{"compound": "atomic Al adsorbed on Al/Ru-terminated RuAl(110)", "method": "rev-vdW-DF2", "shortest bond from adsorbate Al to surface Ru [Å]": 2.41, "shortest bond from adsorbate Al to surface Al [Å]": 2.84}
{"compound": "BN", "space_group": "#216", "system": "hydrogen-carbon pair (H(i)–C(B)), charge +1, spin 1/2, about C3v symmetry, nucleus: N with 1 C at 1.44 Å and 3 B at 1.57 to 1.62 Å, 1.44 Å from the atom with the most spin, mean of 3 alike", "method": "r²SCAN on HSE06 geometries", "quadrupole coupling eQVzz/h of ¹⁴N [MHz]": 2.79, "net spin on the atom (in its Voronoi cell) [electrons]": 0.021}